Simulation summary

| compound | space group | method | electronic density of states at the Fermi level N(E$_F$) [per eV per atom] |
|---|---|---|---|
| ZrTa3Fe8 | R3m | r²SCAN | 0.87 |